DFT results

Compound, Method, Equilibrium interface separation deq [Å]
Ag(111) on PbF2(110) (fluorite structure), r2SCAN+rVV10, 2.79
Ag(001) on HfO2(101) (tetragonal zirconia structure), r2SCAN+rVV10, 2.16